* tetragonal tin(II) fluoride: r2SCAN meta-GGA (remark: signs depend on the cell's orientation) linear electrooptic coefficient r41 (electronic only) 0.00 pm/V